Simulation summary

We ran PBEsol on Vac_Hf (q = 0) in hafnium palladium hydride Hf2PdH2 (I4/mmm) (simulation box of 25 atoms) and found that its density of states within about 0.4 eV of the Fermi level is 0.527 states/eV per atom. We ran HISS on the La-Pt compound La3Pt4 (R-3) and found that its density of states within about 0.4 eV of the Fermi level is 0.408 states/eV per atom. We ran r²SCAN+rVV10+SOC on the Zr-Bi compound ZrBi (P213) and found that its density of states within about 0.4 eV of the Fermi level is 0.470 states/eV per atom. We ran PBEsol on a neutral La vacancy (13-fold site) in La3Rh2C2N3 (I4/mmm) (50-atom cell) and found that its density of states within about 0.4 eV of the Fermi level is 0.269 states/eV per atom. When the Co-Pd-Ni compound CoPdNi10 (Imm2) is calculated with BEEF-vdW, the density of states within about 0.4 eV of the Fermi level is 1.517 states/eV per atom, the spin polarisation near the Fermi level is -72.02 % and the largest spin moment on one atom is 1.790 μB. We ran PBEsol on Ag_Cu (next to 4 Al, 1 Cu and 3 Ni) in Ni-Cu-Al compound Ni3Cu3Al2 (R3m) (1-in-12 replacement) and found that its density of states within about 0.4 eV of the Fermi level is 0.542 states/eV per atom. We ran PBEsol on Ca_Pt (site 3 of 3) in tetragonal Pt3Al (P4/mbm) (1-in-24 replacement) (remark: doubtful: a label or description may not fit the structure that was computed) and found that its density of states within about 0.4 eV of the Fermi level is 0.465 states/eV per atom. When a neutral C interstitial in Ca2La2Ru (P4/mmm) (30-atom cell) is calculated with r2SCAN, the density of states within about 0.4 eV of the Fermi level is 0.838 states/eV per atom. We ran PBEsol on Zn_Ni (6-fold site) in titanium nickel germanide Ti4Ni7Ge6 (Im-3m) (1-in-14 replacement) and found that its density of states within about 0.4 eV of the Fermi level is 0.868 states/eV per atom. We ran PBEsol on Co_Fe in Fe-Ga compound Fe3Ga (Pm-3n) (1-in-24 replacement) and found that its density of states within about 0.4 eV of the Fermi level is 0.736 states/eV per atom, its spin polarisation near the Fermi level is -9.55 %, its net spin moment of the cell is 50.6 μB and its largest spin moment on one atom is 2.284 μB. When Hf_Pt (q = 0) in Mg-Hf-Pt-Pd compound MgHfPtPd (F-43m) (simulation box of 32 atoms) is calculated with r2SCAN, the density of states within about 0.4 eV of the Fermi level is 0.592 states/eV per atom. We ran HSE06 on Vac_O (q = 0) in scandium oxide Sc5O2 (P-1) (simulation box of 28 atoms) and found that its density of states within about 0.4 eV of the Fermi level is 0.736 states/eV per atom. When the lithium strontium iron oxide LiSr4Fe3O12 (Im-3m) is calculated with r2SCAN, the density of states within about 0.4 eV of the Fermi level is 0.323 states/eV per atom and the largest spin moment on one atom is 2.591 μB. We ran HSE06 on Nb_Ti in C15 TiCo2 (1-in-8 replacement) and found that its density of states within about 0.4 eV of the Fermi level is 0.910 states/eV per atom. We ran optPBE-vdW on the Y-V-Ir-Rh compound Y2VIr2Rh (C2/m) and found that its density of states within about 0.4 eV of the Fermi level is 0.632 states/eV per atom and its energy of mixing from Y2VIr3 and Y2VRh3 in the R-3m structure is -5.305 meV/atom. We ran WC on Co_Sn (q = 0) in La-Co-Sn compound La5CoSn (P4/mmm) (simulation box of 28 atoms) and found that its density of states within about 0.4 eV of the Fermi level is 1.314 states/eV per atom.